{"formula": "indium gallium zinc oxide (InGaZnO4)", "sg": "#10", "case": "Mn_{Ga}, Ga and Zn ordered in rows, charge +2, spin 1, about Cs symmetry, nucleus: In with 6 O at 2.13 to 2.28 Å, 3.61 Å from the atom with the most spin, mean of 2 alike", "xc": "DD-PBE0 on HSE06 geometries", "remark": "the sign means little, as η is near 1", "NQCC of ¹¹⁵In [MHz]": 163}